First-principles data

With r2SCAN meta-GGA, we obtain for FeMn₂WP₄ (space group Cc) an average volume per atom of 13 Å^3/atom.
Calculations on CsAl3F10 (space group C2/m) with r2SCAN+rVV10 yield an E_f of -3.8 eV per atom.
With r2SCAN meta-GGA, we obtain for Pa₂SrO₆ (space group I4/mmm) an E_f of -3.8 eV per atom.
Calculations on NbCoCs₃O₅ (space group P2₁/m) with r2SCAN+U yield a theoretical bandgap energy of 2.9 eV.